formula & case & theory & remark & result \\
\hline
SiF2I* → SiF2* + I* on the Si-terminated tetragonal WSi2(112) surface & - & harmonic transition-state theory on rev-vdW-DF2 & this method missed its lab check on barriers; the saddle has no imaginary mode on a rigid slab; the surface itself rearranges & log10 of the forward rate constant in s⁻¹ at 200 °C 11.6; log10 of the forward rate constant in s⁻¹ at 300 °C 11.7; log10 of the forward rate constant in s⁻¹ at 400 °C 11.7; log10 of the site-normalized backward rate constant in s⁻¹ at unit coverages, 300 °C 8.4 \\
rutile modification of TiO2 & (100) film at +3% biaxial strain, space group Pnn2, the ideal rutile cell's axes & DFT (PBEsol) & not checked against measurements; undoped rutile TiO2 comes out much too soft & average polar shift of Ti in the a direction 0.000 angstrom; average polar displacement of Ti along b 0.000 angstrom; site-averaged Ti polar displacement δc 0.155 angstrom \\
O vacancy near the SiO2/Al0.25Ga0.75N interface, polar faces of Al0.25Ga0.75N & 1.0 Å into the amorphous SiO2 from interface 1, the metal face, (0001), of Al0.25Ga0.75N against SiO2, total charge 0, reaction: the O vacancy + H2 → 2 H on its cations & hybrid DFT (HSE06) & one path at one site in one model; the reactants have a lower arrangement; not checked against measurements & initial-state energy, EIS, with the lone neutral site and H2 in the gas phase as the energy zero 0.60 eV \\
H on O's site in a stack of amorphous HfO2 between TaN(001) electrodes & site coordinated to 3 Hf and 1 Ta, 1.7 Å from the electrode's surface plane at interface 1, 8.0×10¹³ cm⁻² & LAK & one site in one model; only its sign was checked against measurements & shift in electron barrier height (positive if the EWF increases) -0.17 eV \\
Si2=N• dangling bond near the Si2N2O/Si(001) interface & 4.6 Å into the amorphous Si2N2O from interface 1, total charge 0, reaction: N-H → bare N + H on a nearby anion & DFT (r2SCAN) & one path at one site in one model; not checked against measurements & forward reaction barrier 2.74 eV; ETS − EFS 0.78 eV; reaction energy 1.96 eV \\
polar orthorhombic (Pca21) Hf0.5Zr0.5O2 with Ti on 6.25% of the cation sites & Hf15Zr15Ti2O64 SQS (one configuration), (111) film strained biaxially by 0%, collective polarization reversal, anions crossing the cation planes, Pbcm-mediated & DFT (r2SCAN) & not checked against measurements & energy barrier to polarisation reversal, ΔEb 151.3 meV per formula unit; end-point energy difference of the switching path (final minus initial) at fixed dopant arrangement 0.6 meV per formula unit; c-axis spontaneous polarization, half the polarization change on switching 70.6 μC/cm² \\
the gas-phase reaction Si(CH3)3(NHSi(CH3)3) + cyclo[OSiH2OSiH2] → Si(CH3)3(NHSiH2OSiH2OSi(CH3)3) & second reactant: a molecular model of a siloxane ring of two Si; surface modeled: silica & PW6B95-D3(BJ)//ωB97X-D3(BJ) & not checked against measurements & enthalpy barrier at 298 K with respect to the free reactants on the singlet potential energy surface 32.9 kJ/mol \\
4H-SiC (P63mc) with P on 2.08% of the C sites (1.0×10²¹ cm⁻³) & periodic array of neutral dopants, site beside 4 Si (hexagonal), at the undoped r2SCAN lattice, site symmetry 3m, no spin-orbit coupling & TASK on r2SCAN geometries & not checked against measurements; another form is close in energy, and other methods may prefer it & rms electron–defect scattering matrix element of the dopant multiplied by supercell volume Ω, for q = 1.18 Å⁻¹ at 0.00 eV from the conduction band edge 54 eV Å³ \\